Calculated properties

formula  space group  case  functional  result
Ba2NNiPt  P4/mmm  -  r²SCAN  unscreened free-electron (Drude) plasma energy 3.05 eV; smallest principal Drude plasma energy ħω_p 1.91 eV; lowest plasmon energy 9.09 eV; solar absorptance α_s (opaque) 57 %; T_vis of a 10 nm film 41 %; hyperbolic spectral bandwidth Δ(ħω) 0.00 eV
Al3Ga4La2Zn  P-4m2  -  r²SCAN  intraband plasma frequency 4.35 eV; root mean square (RMS) electron velocity on the Fermi surface 7.58 ×10⁵ m/s; resistivity–mean free path product (ρλ) 21.0 ×10⁻¹⁶ Ω m²; minimum plasma energy ħω_p 3.17 eV; largest principal plasma frequency 4.84 eV; figure of merit ρλ along the optimal transport axis 18.0 ×10⁻¹⁶ Ω m²
GdLiS2  R-3m  -  r²SCAN  n(Gd 5d) per atom summed over filled states 1.8; n(Gd 4f) per atom summed over filled states 7.1; occupied Gd 4f band center relative to the valence band maximum -3.89 eV; n(S 3p) per atom summed over filled states 4.9; occupied S 3p band center relative to the valence band maximum -1.70 eV
C11H11N3O3  P2_1  -  r²SCAN+rVV10  average net Bader charge per C atom 0.23 e; average net Bader charge per H atom 0.20 e; average net Bader charge per O atom -0.77 e; average net Bader charge per N atom -0.79 e
LaZn2Sb2  Cmcm  -  r²SCAN  cell volume per atom 24.4 Å^3/atom
F6MgW  R-3  -  r²SCAN+U shifted to the HSE06 gap  n_o(589 nm) 1.54; refractive index along the c axis at 589 nm 1.57
AlMn4Pt15  P4/mmm  -  r²SCAN  shortest Pt–Al bond length 2.74 Å; shortest Pt–Pt bond length 2.74 Å; shortest Mn–Pt bond length 2.76 Å
Cs2Rb2RuO4  C2/m  99Ru Mössbauer spectrum  r²SCAN  δ_IS (Ru, rel. to Ru metal) 0.36 mm/s; signed quadrupole coupling constant (QCC) of Ru 0.06 mm/s; EFG tensor eigenvalue V_zz for Ru 0.78 ×10²¹ V/m²; EFG asymmetry parameter η at the Ru site 0.32
AlF6Sc  R-3  -  HSE06  calculated direct band gap 9.41 eV; calculated fundamental gap including spin–orbit effects 9.39 eV
C10H19NO  P2_1  -  r²SCAN+rVV10  bulk modulus B 12 GPa
CaZrO3  R-3c  -  r²SCAN  electron effective mass in the ab plane 0.83 m0; m_e* along c 0.96 m0
AlInPt2Ti2  P-6m2  -  r²SCAN  cell volume per atom 16.4 Å^3/atom